First-principles data

With DFT-r2SCAN, we obtain for an O atom (bonded to 4 In; 2.62 Å from the defect) at an O vacancy holding one H (charge +1; as H on metal; the missing O was bonded to 4 In; nearest metals In at 2.1 Å, In at 2.3 Å, In at 2.5 Å, In at 2.6 Å and Ga at 3.3 Å) in amorphous indium gallium zinc oxide with an atomic ratio of In:Ga:Zn = 4:1:1 (remark: such values missed their lab check; a learned potential made the glass; the sign means little, as η is near 1) a C_Q(¹⁷O) of -2.69 MHz and an asymmetry parameter η of the electric field gradient tensor of 0.95. Calculations on an O atom (bonded to 4 In; to 3 In without the defect; 3.22 Å from the defect) at interstitial H (charge -1; as a hydroxyl; nearest metals In at 2.4 Å, In at 2.5 Å, In at 2.7 Å, In at 2.9 Å and Ga at 3.2 Å) in amorphous indium gallium zinc oxide with an atomic ratio of In:Ga:Zn = 10:1:1 with HSE06 on r²SCAN geometries (remark: such values missed their lab check; a learned potential made the glass; it may ionize in a larger cell; metals trap two of the electrons, and in HSE06 such forms are almost never as stable as charge +1; includes a lasting rearrangement of the glass) yield a C_Q(¹⁷O) of -2.08 MHz. With DFT-r2SCAN, we obtain for an O atom (bonded to 2 In and 2 Ga; 4.00 Å from the defect) at an O vacancy holding one H (charge -1; as H on metal; the missing O was bonded to 2 In and 2 Zn; nearest metals Zn at 1.7 Å, Zn at 1.9 Å, In at 2.4 Å, Zn at 2.5 Å and Ga at 3.2 Å) in amorphous indium gallium zinc oxide with an atomic ratio of In:Ga:Zn = 3:1:1 (remark: such values missed their lab check; a learned potential made the glass; it may ionize in a larger cell; metals trap two of the electrons, and in HSE06 such forms are almost never as stable as charge +1; includes a lasting rearrangement of the glass) a C_Q(¹⁷O) of -1.99 MHz and an asymmetry parameter η of the electric field gradient tensor of 0.48. With HSE06 on r²SCAN geometries, we obtain for an O atom (bonded to 4 Zn; 2.91 Å from the defect) at interstitial H (charge -1; as H on metal; nearest metals In at 1.8 Å, Zn at 2.2 Å, Zn at 2.5 Å, In at 2.7 Å and In at 3.0 Å) in amorphous In-Zn oxide (In:Zn = 2:1) (remark: such values missed their lab check; a learned potential made the glass; usually not the lowest form at this charge; includes a lasting rearrangement of the glass) a C_Q(¹⁷O) of -1.70 MHz. With LAK on r²SCAN geometries, we obtain for an O atom (bonded to 1 In and 3 Ga; 3.75 Å from the defect) at interstitial H (charge -1; as a hydroxyl; nearest metals Ga at 2.4 Å, Ga at 2.7 Å, In at 2.8 Å, In at 3.0 Å and Ga at 3.1 Å) in amorphous indium gallium zinc oxide with an atomic ratio of In:Ga:Zn = 1:4:1 (remark: such values missed their lab check; a learned potential made the glass; metals trap two of the electrons, and in HSE06 such forms are almost never as stable as charge +1) a C_Q(¹⁷O) of 3.38 MHz. Calculations on an O atom (bonded to 1 In and 2 Ga at 1.85 to 2.11 Å) in amorphous In-Ga oxide (In:Ga = 1:1) (defect-free, quenched sample 8) with DFT-r2SCAN (remark: such values missed their lab check; a learned potential made the glass) yield a C_Q(¹⁷O) of 6.24 MHz and an asymmetry parameter η of the electric field gradient tensor of 0.33. Calculations on an O atom (bonded to 1 In, 1 Ga and 2 Zn; 2.60 Å from the defect) at an O vacancy holding two H (charge 0; as two H on metals; the missing O was bonded to 2 In and 2 Zn; nearest metals In at 2.1 Å, Zn at 2.3 Å, In at 2.4 Å, Zn at 2.6 Å and Zn at 3.7 Å) in amorphous indium gallium zinc oxide with an atomic ratio of In:Ga:Zn = 5:1:3 with LAK on r²SCAN geometries (remark: such values missed their lab check; a learned potential made the glass) yield a C_Q(¹⁷O) of -1.36 MHz. Calculations on an O atom (bonded to 1 In and 3 Zn; 3.18 Å from the defect) (the lower in coupling of 2 such) at an O vacancy holding one H (charge -1; as H on metal; the missing O was bonded to 3 In and 2 Zn; nearest metals In at 1.8 Å, Zn at 2.1 Å, In at 2.3 Å, In at 2.8 Å and Zn at 2.9 Å) in amorphous In-Zn oxide (In:Zn = 1:2) with DFT-r2SCAN (remark: such values missed their lab check; a learned potential made the glass; it may ionize in a larger cell; metals trap two of the electrons, and in HSE06 such forms are almost never as stable as charge +1) yield a C_Q(¹⁷O) of -2.05 MHz and an asymmetry parameter η of the electric field gradient tensor of 0.09. Calculations on an O atom (bonded to 2 Ga and 1 Zn at 1.81 to 1.95 Å) in amorphous indium gallium zinc oxide with an atomic ratio of In:Ga:Zn = 3:2:1 (quenched, defect-free, sample ID 7) with HSE06 on r²SCAN geometries (remark: such values missed their lab check; a learned potential made the glass) yield a C_Q(¹⁷O) of 4.98 MHz. With DFT-r2SCAN, we obtain for an O atom (bonded to 3 In; 3.07 Å from the defect) at an O vacancy holding one H (charge -1; as H on metal; the missing O was bonded to 1 In, 1 Ga and 2 Zn; nearest metals Ga at 1.7 Å, Zn at 1.9 Å, Zn at 1.9 Å, In at 2.6 Å and Ga at 3.2 Å) in amorphous In-Ga-Zn oxide (In:Ga:Zn = 4:2:3) (remark: such values missed their lab check; a learned potential made the glass; metals trap two of the electrons, and in HSE06 such forms are almost never as stable as charge +1) a C_Q(¹⁷O) of 5.97 MHz and an asymmetry parameter η of the electric field gradient tensor of 0.19. Calculations on an O atom (bonded to 2 In and 2 Ga; 2.80 Å from the defect) at an O vacancy holding two H (charge +2; as one H on metal and a hydroxyl; the missing O was bonded to 2 Ga; nearest metals Ga at 1.8 Å, Ga at 2.0 Å, Ga at 2.7 Å, In at 3.3 Å and In at 3.5 Å) in amorphous In-Ga oxide (In:Ga = 1:2) with HSE06 on r²SCAN geometries (remark: such values missed their lab check; a learned potential made the glass) yield a C_Q(¹⁷O) of -3.24 MHz. With LAK on r²SCAN geometries, we obtain for an O atom (bonded to 3 Ga; 2.90 Å from the defect) at an O vacancy holding one H (charge +1; as H on metal; the missing O was bonded to 3 Ga; nearest metals Ga at 1.8 Å, Ga at 2.3 Å, Ga at 3.1 Å, Zn at 3.1 Å and Ga at 3.5 Å) in a-Ga-Zn-O (cation ratio Ga:Zn = 5:1) (remark: such values missed their lab check; a learned potential made the glass) a C_Q(¹⁷O) of 5.33 MHz. Calculations on an O atom (bonded to 2 Ga and 1 Zn at 1.82 to 1.98 Å) in a-Ga-Zn-O (cation ratio Ga:Zn = 2:1) (quenched, defect-free, sample ID 4) with DFT-r2SCAN (remark: such values missed their lab check; a learned potential made the glass) yield a C_Q(¹⁷O) of 6.17 MHz and an asymmetry parameter η of the electric field gradient tensor of 0.73. With DFT-r2SCAN, we obtain for an O atom (bonded to 3 Ga; 3.66 Å from the defect) at interstitial H (charge -1; as a hydroxyl; nearest metals Ga at 2.3 Å, Ga at 2.5 Å, Ga at 2.6 Å, Ga at 2.7 Å and Ga at 2.9 Å) in a-In-Ga-O (cation ratio In:Ga = 1:5) (remark: such values missed their lab check; a learned potential made the glass; metals trap two of the electrons, and in HSE06 such forms are almost never as stable as charge +1; includes a lasting rearrangement of the glass) a C_Q(¹⁷O) of 5.23 MHz and an asymmetry parameter η of the electric field gradient tensor of 0.23. With HSE06 on r²SCAN geometries, we obtain for an O atom (bonded to 2 Ga and 1 Zn; 1.69 Å from the defect) at an O vacancy (charge 0; the missing O was bonded to 2 Ga and 1 Zn; nearest metals Zn at 1.5 Å, Ga at 1.8 Å, Ga at 2.1 Å, Zn at 3.1 Å and Zn at 3.3 Å) in amorphous indium gallium zinc oxide with an atomic ratio of In:Ga:Zn = 1:1:2 (remark: such values missed their lab check; a learned potential made the glass; includes a lasting rearrangement of the glass) a C_Q(¹⁷O) of 5.04 MHz. With HSE06 on r²SCAN geometries, we obtain for an O atom (bonded to 1 Ga and 3 Zn at 1.85 to 2.33 Å) in amorphous Ga-Zn oxide (Ga:Zn = 1:5) (defect-free, quenched sample 7) (remark: such values missed their lab check; a learned potential made the glass) a C_Q(¹⁷O) of -3.58 MHz. Calculations on an O atom (bonded to 1 Ga and 3 Zn at 1.87 to 2.13 Å) (the lower in coupling of 2 such) in a-Ga-Zn-O (cation ratio Ga:Zn = 1:2) (quenched, defect-free, sample ID 7) with HSE06 on r²SCAN geometries (remark: such values missed their lab check; a learned potential made the glass) yield a C_Q(¹⁷O) of -3.29 MHz. Calculations on an O atom (bonded to 1 In, 1 Ga and 1 Zn; 2.97 Å from the defect) at an O vacancy holding one H (charge -1; as H on metal; the missing O was bonded to 1 In, 1 Ga and 2 Zn; nearest metals Ga at 1.7 Å, Zn at 1.9 Å, In at 2.1 Å, Zn at 2.2 Å and Zn at 3.4 Å) in amorphous phase of InGaZnO4 (270 K/ps quench) with LAK on r²SCAN geometries (remark: such values missed their lab check; a learned potential made the glass; metals trap two of the electrons, and in HSE06 such forms are almost never as stable as charge +1) yield a C_Q(¹⁷O) of 3.69 MHz. Calculations on an O atom (bonded to 3 Ga; 3.62 Å from the defect) at an O vacancy holding one H (charge -1; as H on metal; the missing O was bonded to 2 In and 2 Ga; nearest metals Ga at 1.8 Å, In at 2.4 Å, Ga at 2.5 Å, In at 3.1 Å and In at 3.3 Å) in amorphous In-Ga-Zn oxide (In:Ga:Zn = 2:3:1) with DFT-r2SCAN (remark: such values missed their lab check; a learned potential made the glass; it may ionize in a larger cell; metals trap two of the electrons, and in HSE06 such forms are almost never as stable as charge +1) yield a C_Q(¹⁷O) of 6.14 MHz and an asymmetry parameter η of the electric field gradient tensor of 0.06. Calculations on an O atom (bonded to 3 In; 3.99 Å from the defect) at interstitial H (charge -1; as a hydroxyl; nearest metals Ga at 2.4 Å, In at 2.7 Å, In at 2.8 Å, Ga at 2.8 Å and In at 3.0 Å) in amorphous In-Ga oxide (In:Ga = 2:1) with HSE06 on r²SCAN geometries (remark: such values missed their lab check; a learned potential made the glass; it may ionize in a larger cell; metals trap two of the electrons, and in HSE06 such forms are almost never as stable as charge +1) yield a C_Q(¹⁷O) of -3.63 MHz. With LAK on r²SCAN geometries, we obtain for an O atom (bonded to 2 Ga and 1 Zn; 1.93 Å from the defect) at an O vacancy (charge +2; the missing O was bonded to 1 Ga and 3 Zn; nearest metals Ga at 2.2 Å, Zn at 2.7 Å, Zn at 2.8 Å, Zn at 2.8 Å and Zn at 3.1 Å) in a-Ga-Zn-O (cation ratio Ga:Zn = 1:1) (remark: such values missed their lab check; a learned potential made the glass; includes a lasting rearrangement of the glass; the sign means little, as η is near 1) a C_Q(¹⁷O) of -4.31 MHz. Calculations on an O atom (bonded to 1 Ga and 2 Zn at 1.80 to 1.99 Å) in amorphous indium gallium zinc oxide with an atomic ratio of In:Ga:Zn = 1:3:2 (quenched, defect-free, sample ID 8) with DFT-r2SCAN (remark: such values missed their lab check; a learned potential made the glass) yield a C_Q(¹⁷O) of 3.76 MHz and an asymmetry parameter η of the electric field gradient tensor of 0.67. With DFT-r2SCAN, we obtain for an O atom (bonded to 2 Ga; to 3 Ga without the defect; 1.68 Å from the defect) at an O vacancy (charge +2; the missing O was bonded to 3 Ga; nearest metals Ga at 1.6 Å, Ga at 2.0 Å, Ga at 2.1 Å, Ga at 3.6 Å and Ga at 3.6 Å) in amorphous Ga2O3 (a-Ga2O3) (remark: such values missed their lab check; a learned potential made the glass; includes a lasting rearrangement of the glass; the sign means little, as η is near 1) a C_Q(¹⁷O) of 5.22 MHz and an asymmetry parameter η of the electric field gradient tensor of 0.99. Calculations on an O atom (bonded to 3 In; 3.02 Å from the defect) at an O vacancy holding two H (charge +2; as one H on metal and a hydroxyl; the missing O was bonded to 3 In and 1 Ga; nearest metals In at 2.1 Å, Ga at 2.2 Å, In at 2.2 Å, In at 2.5 Å and In at 3.4 Å) in a-In-Ga-O (cation ratio In:Ga = 3:1) with LAK on r²SCAN geometries (remark: such values missed their lab check; a learned potential made the glass) yield a C_Q(¹⁷O) of 4.17 MHz.